Sn at the (10-13)[1-210] symmetric tilt grain boundary in hcp Ru, substituting for Ru, 4.5 solute atoms per nm² / LAK + Landauer transport (remark: the same calculation in r2SCAN missed its lab check on pure metals' clean boundaries; may not be converged) / solute-induced increase in specific grain boundary resistance: 0.348 fΩ m² / Sharvin-corrected specific resistance: 0.666 fΩ m² / mean electron reflectivity: 54.1 % / Landauer conductance per unit cross-sectional area: 0.8116 ×10¹⁵ S/m²
S at the Σ3 (112)[11̄0] twin (coherent, symmetric tilt) in bcc W, dopant on W site, 8.13 dopant atoms/nm² / LAK + Landauer transport (remark: the same calculation in r2SCAN missed its lab check on pure metals' clean boundaries; the solute changed the boundary's structure; may not be converged) / solute-induced increase in specific grain boundary resistance: 1.58 fΩ m² / Sharvin-corrected specific resistance: 2.68 fΩ m² / mean electron reflectivity: 66.3 % / Landauer conductance per unit cross-sectional area: 0.2469 ×10¹⁵ S/m²
Mo substituting for Ni at the (011) twin boundary in MnP-type NiSi, 3.01 solute atoms per nm² / PBEsol + Landauer transport (remark: the same calculation in r2SCAN missed its lab check on pure metals' clean boundaries; may not be converged) / solute-induced increase in specific grain boundary resistance: 0.55 fΩ m² / Sharvin-corrected specific resistance: 2.33 fΩ m² / mean electron reflectivity: 57.0 % / Landauer conductance per unit cross-sectional area: 0.2450 ×10¹⁵ S/m²
N solutes at the symmetric Σ11 (332)[11̄0] tilt boundary in fcc Cu, interstitial solute, 3.34×10¹⁴ atoms/cm² / LAK + Landauer transport (remark: the same calculation in r2SCAN missed its lab check on pure metals' clean boundaries; may not be converged) / solute-induced increase in specific grain boundary resistance: 0.299 fΩ m² / Sharvin-corrected specific resistance: 0.486 fΩ m² / mean electron reflectivity: 35.3 % / Landauer conductance per unit cross-sectional area: 0.7256 ×10¹⁵ S/m²
H at the Σ3(111)[11̄0] symmetric tilt CTB of fcc Ir, interstitial solute, 3.12×10¹⁴ atoms/cm² / PBEsol with spin–orbit coupling + Landauer transport (remark: the same calculation in r2SCAN missed its lab check on pure metals' clean boundaries; the solute hardly binds there; the solute's site lies off the boundary plane; may not be converged) / solute-induced increase in specific grain boundary resistance: 0.013 fΩ m² / Sharvin-corrected specific resistance: 0.150 fΩ m² / mean electron reflectivity: 21.4 % / Landauer conductance per unit cross-sectional area: 1.426 ×10¹⁵ S/m²
Ni substituting for Ti at the (131) twin boundary in C54 TiSi2, 2.74 solute atoms per nm², with a the shortest axis and c the longest / PBEsol + Landauer transport (remark: the same calculation in r2SCAN missed its lab check on pure metals' clean boundaries; may not be converged) / solute-induced increase in specific grain boundary resistance: 0.38 fΩ m² / Sharvin-corrected specific resistance: 2.30 fΩ m² / mean electron reflectivity: 58.9 % / Landauer conductance per unit cross-sectional area: 0.2561 ×10¹⁵ S/m²
Mn substituting for Al at the Σ5 (310)[001] symmetric tilt grain boundary in θ-CuAl2, 2.2 at/nm² of solute / r2SCAN + Landauer transport (remark: this method missed its lab check on pure metals' clean boundaries; may include another fault beside the boundary; what a magnetic solute adds depends strongly on the functional; may not be converged) / solute-induced increase in specific grain boundary resistance: 0.136 fΩ m² / Sharvin-corrected specific resistance: 0.638 fΩ m² / mean electron reflectivity: 37.1 % / Landauer conductance per unit cross-sectional area: 0.5817 ×10¹⁵ S/m²
Cu substituting for Ni at the Σ5 (210)[001] symmetric tilt grain boundary in CsCl-type NiAl, 2.73 solute atoms per nm² / LAK + Landauer transport (remark: the same calculation in r2SCAN missed its lab check on pure metals' clean boundaries; may not be converged) / solute-induced increase in specific grain boundary resistance: 0.052 fΩ m² / Sharvin-corrected specific resistance: 0.903 fΩ m² / mean electron reflectivity: 47.8 % / Landauer conductance per unit cross-sectional area: 0.5296 ×10¹⁵ S/m²
Zn at the Σ3(110) twist GB in bcc Mo, dopant on Mo site, 4.75 dopant atoms/nm² / r2SCAN + Landauer transport (remark: this method missed its lab check on pure metals' clean boundaries; may not be converged) / solute-induced increase in specific grain boundary resistance: 0.309 fΩ m² / Sharvin-corrected specific resistance: 1.07 fΩ m² / mean electron reflectivity: 55.3 % / Landauer conductance per unit cross-sectional area: 0.5173 ×10¹⁵ S/m²
substitutional B on the Si sublattice at the Σ9 (221)[11̄0] symmetric tilt boundary in fluorite CoSi₂, 2.36 at/nm² of solute / LAK + Landauer transport (remark: the same calculation in r2SCAN missed its lab check on pure metals' clean boundaries; may not be converged) / solute-induced increase in specific grain boundary resistance: -0.020 fΩ m² / Sharvin-corrected specific resistance: 2.03 fΩ m² / mean electron reflectivity: 62.1 % / Landauer conductance per unit cross-sectional area: 0.3059 ×10¹⁵ S/m²
nickel occupying ruthenium sites at a Σ7 (321)/[1̄11] symmetrical tilt boundary in RuAl with the CsCl structure, 3.0 at/nm² of solute / r2SCAN + Landauer transport (remark: this method missed its lab check on pure metals' clean boundaries; may not be converged) / solute-induced increase in specific grain boundary resistance: -0.22 fΩ m² / Sharvin-corrected specific resistance: 0.901 fΩ m² / mean electron reflectivity: 55.2 % / Landauer conductance per unit cross-sectional area: 0.6128 ×10¹⁵ S/m²
O at the Σ11 (113)[1-10] symmetric tilt grain boundary in fcc Al, interstitial, 7.56 solute atoms per nm² / r2SCAN + Landauer transport (remark: this method missed its lab check on pure metals' clean boundaries; may not be converged) / solute-induced increase in specific grain boundary resistance: 0.411 fΩ m² / Sharvin-corrected specific resistance: 0.757 fΩ m² / mean electron reflectivity: 52.0 % / Landauer conductance per unit cross-sectional area: 0.6874 ×10¹⁵ S/m²